Simulation summary

Task: estimate the r²SCAN+rVV10 result for the band of the bend of OH bonded to Si (mixed with the Si-O stretch of OH bonded to Si; the lower in wavenumber of 2 such; one mode per cell) on dried amorphous SiO2, with strained, exposed Si and 1.4 free OH per nm² (1.5 nm² cell) (remark: one small patch, and a learned potential made the glass).
Answer: portion of the band attributable to the stated motion 73 %